When an H atom (neighbours Ga at 1.65 Å (which has 3 O), Zn at 1.94 Å (3 O); nearest O at 2.58 and 2.74 Å) at an O vacancy holding one H (charge 0; as H on metal; the missing O was bonded to 1 In, 1 Ga and 1 Zn; nearest metals Ga at 1.9 Å, Zn at 2.3 Å, In at 2.3 Å, Zn at 2.7 Å and In at 3.2 Å) in a-InGaZnO4 (low density, 5.24 g/cc) is calculated with LAK on r2SCAN geometries (remark: a learned potential made the glass; it may ionize in a larger cell; this form is never the stable one in HSE06), the s-channel spin population in the atom's projector augmented-wave sphere is 0.011 electrons.